Calculated properties

## amorphous InGaZnO4 of low density (4.75 g/cm³), O atom (bonded to 1 Ga and 2 Zn at 1.81 to 1.92 Å), defect-free, quenched sample 5
r2SCAN with semicore states results
remark: such values missed their lab check; a learned potential made the glass
nuclear quadrupole coupling constant C_Q of ¹⁷O: 6.10 MHz

## amorphous SiO2 with one OH group to six Si (modelled as Si36O75H6), reaction Si-OH + H2 → Si-H + H2O of one molecule with one Si-OH bond, at one 1.62 Å bond picked as typical, with the attacked Si bonded to 4 O, and the leaving O to 1 H and 1 Si at an angle of 116° to the bond
rev-vdW-DF2 on r2SCAN+rVV10 geometries results
remark: the same calculation in r2SCAN+rVV10 missed its lab check on reaction energies; the glass is a bond-switching model
ΔE_rxn (vs. free molecule + empty glass, by-product removed to the gas phase, negative = favourable): 1.11 eV